Simulation summary

With HSE06, we obtain for the complex formed by a F dopant on an O site and H in an interstitial position in baddeleyite (ZrO2) (charge +1, spin 1/2, on the O site with 3 Zr at a mean 2.09 Å, about C1 symmetry) (remark: this charge is never the stable one) a total spin-up minus spin-down population of the F atoms of 0.01 electrons, a total spin-up minus spin-down population of the H atoms of 0.01 electrons, a total spin-up minus spin-down population of the O atoms of 0.31 electrons and a total spin-up minus spin-down population of the Zr atoms of 0.67 electrons.
With r2SCAN, we obtain for Mo solute at the Σ13 (31-40)/[0001] symmetrical tilt grain boundary of hcp Ru (one solute atom per 0.83 nm²) (remark: only its sign was checked against measurements; the host has moments that may be an artifact) a change in ideal work of separation per segregant atom, Rice-Wang thermodynamic model, segregant remaining at its as-fractured site (negative if embrittling) of 0.31 eV and a W_sep(segregated) − W_sep(clean), as-cleaved solute position of 0.06 J/m².
Calculations on the metathesis reaction IrF6 + SiH(CH3)3 → IrHF5 + SiF(CH3)3 in the gas phase with PBE0-D3(BJ)//ωB97X-D3(BJ) (remark: not checked against measurements; strong spin-orbit coupling is left out) yield an enthalpy change of the reaction at 298 K of -160.4 kJ/mol.
With HSE06 on r²SCAN+rVV10 geometries, we obtain for F impurity replacing O at the 180° DW on (010) in the polar o-phase (Pca2_1) of Hf0.5Zr0.5O2 (with the tetragonal pattern reversed and the polar layers in register, which is locally Pbca, cations ordered in planes that alternate along c, charge +1, defect at (0.25, 0.25, 0.25) of the non-polar parent's cell, 4-fold O site, one defect per 53 Å² of wall, wall moving with oxygen crossing the cation plane) (remark: not checked against measurements; uncorrected for its images' field, which can attract the wall) a domain-wall step barrier through the defect, easier direction of 0.938 eV, an energy barrier for the domain wall to step through the defect in the harder direction of 0.980 eV, an overall migration barrier of the domain wall past the defect in the easier direction of 0.990 eV and a maximum cumulative energy rise as the domain wall passes the defect, harder direction of 0.999 eV.
With rev-vdW-DF2, we obtain for SiCl4* on Si-terminated Mo3Si(110) (remark: this method missed its lab check) a binding energy to the surface (negative if bound) of -0.43 eV and a formation energy E_f with respect to gaseous HCl, SiH4 and H2 of -3.59 eV.
Calculations on a shorted FeCAP made of (001)-oriented Pca21 Hf0.5Zr0.5O2 and (111)-oriented, titanium-terminated TiN electrodes (8 cation planes thick, ordered alloy, rock-salt TiN strained to fit the film, abrupt single-domain model, polarization counted from cubic fluorite, with 1 O removed for each outermost cation at its top interface, polarized away from the top interface) with PBEsol on r²SCAN+rVV10 geometries (remark: not checked against measurements; the film became distorted at an interface) yield an out-of-plane electric field E_z inside the film (negative if antiparallel to P) of -2.7 MV/cm.
With HSE06, we obtain for a Rh dopant on a Ga site in monoclinic InGaZnO4 in #10 (with its cations ordered, in its lowest form at each charge) (remark: the supercell may bias an open shell's anisotropy; not checked against measurements) an ε(+2/+1) − E_VBM at ΔV/V = -1.5% (hydrostatic) of 0.566 eV, an ε(+2/+1) − E_VBM at ΔV/V = +1.5% (hydrostatic) of 0.665 eV, a defect level E(+2/+1) − E_v, (001) biaxial strain of -2% of 0.677 eV, a defect level E(+2/+1) − E_v, (001) biaxial strain of +2% of 0.598 eV, a (+2/+1) charge transition level above the VBM at -1% strain under uniaxial stress along [100] of 0.576 eV and a (+2/+1) charge transition level above the VBM at +1% strain under uniaxial stress along [100] of 0.658 eV.
With HISS, we obtain for interstitial O2 in an amorphous In–Ga–Zn oxide with atomic ratio In:Ga:Zn = 2:1:3 (mean over sites beside voids) (remark: a learned potential made the glass; not checked against measurements, and a related check on crystals missed) a (0/-2) transition level below the conduction band of 1.16 eV, a (0/-1) acceptor level below the conduction band of 1.24 eV and a (-1/-2) double acceptor level below the conduction band of 1.05 eV.
With RPBE//rev-vdW-DF2, we obtain for Al(N(CH3)2)2Br adsorbed on Al-terminated Al3Ta(110) (remark: the same calculation in rev-vdW-DF2 missed its lab check on binding energies) an adsorption Gibbs free energy ΔG_ads(T, p) at T = 200 °C and p = 10 Pa, harmonic approximation of 0.04 eV, an adsorption Gibbs free energy ΔG_ads(T, p) at T = 300 °C and p = 10 Pa, harmonic approximation of 0.36 eV and an adsorption Gibbs free energy ΔG_ads(T, p) at T = 400 °C and p = 10 Pa, harmonic approximation of 0.68 eV.
Calculations on Pb on In's site in zinc-blende InAs in F-43m (with the pure elements as reservoirs) with rev-vdW-DF2 with HSE06 band edges (remark: not checked against measurements) yield a defect formation energy with E_F halfway between the VBM and CBM of 0.72 eV and a most stable charge state with the Fermi level at midgap of 1 e.
Calculations on the reaction MoO2Cl2 → MoO2Cl* + Cl* at a full inhibitor layer of 3-hexyne (bound by hexyne → C6H9* + ½ H2; 3.3 per nm²), less one molecule per cell, on clean (110) surface of molybdenum (1.54 nm² cell, gas at 10 Pa) with transition-state theory on optB88-vdW//r²SCAN+rVV10 (remark: not checked against measurements; an unconfirmed saddle; other bonds change too; the product can fall back, so it assumes a further step that takes 1 s; with estimated vibrations) yield a log10 of the site-normalised net rate (s⁻¹) at 250 °C, parallel reactions not considered of -0.3, a log10 of the site-normalised net rate (s⁻¹) at 400 °C, parallel reactions not considered of -0.2 and a log10 of the site-normalised net rate (s⁻¹) at 550 °C, parallel reactions not considered of -0.2.
Calculations on Sb_i in amorphous Si2N2O (mean over cells' lowest sites) with PBEsol on r²SCAN geometries (remark: not checked against measurements; a learned potential made the glass; the guest binds to a flaw of the glass in some cells; this method may prefer other sites) yield a (+2/+1) double donor level above the valence band of 0.31 eV and a (+1/-1) transition level above the valence band of 1.77 eV.
Calculations on H3PO4-promoted Si–N hydrolysis of the silicon nitride model cluster Si(NH2)F2-NH2 in water (3 further explicit waters, etchant at 1 mol/L, associative path) with PBE0-D3(BJ)/SMD//B3LYP-D4 (remark: this method missed its lab check) yield a Gibbs free energy of the third intermediate (adduct) relative to the separated reactants at 25 °C of -80.3 kJ/mol, a G_rel of the 4th intermediate (adduct, 25 °C, separated reactants as reference) of -91.1 kJ/mol, a Gibbs free energy of the fifth transition state (Si–O bond cleavage) relative to the separated reactants at 25 °C of -32.1 kJ/mol, a ΔG for forming the fifth intermediate, an adduct, from the separate reactants at 25 °C of -56.7 kJ/mol, a Gibbs energy of the sixth transition state relative to the separated reactants (Si-O forms and H transfer, 25 °C) of -34.4 kJ/mol and a Gibbs free energy change ΔG from the free reactants to the 6th intermediate (adduct) at 25 °C of -83.3 kJ/mol.
With ωB97M-V//r²SCAN+rVV10, we obtain for HF adsorbed on GaAs(100)-(2×2), ending in As-S pairs (coverage 0.78 per nm², intact) (remark: not checked against measurements) a ΔE_ads (negative means binding) of -0.36 eV.
Calculations on layered hexagonal Al0.83Sc0.17N doped with 12.5 cat% La, held flat (stress-free, one quasi-random Al34Sc8La6N48 cell) with LDA (remark: not checked against measurements) yield a lattice constant a of 3.492 Å and a c of 4.290 Å.
Calculations on CoCp(CO)2 adsorbed on β-Si3N4(0001) with 6.0 NH2 and 6.0 NH per nm² (coverage 0.67 per nm², intact) with r²SCAN+rVV10 yield a sum of the net atomic Bader charges over the adsorbate of -0.01 e and an adsorption-induced change in vacuum level, ΔE_vac of -0.11 eV.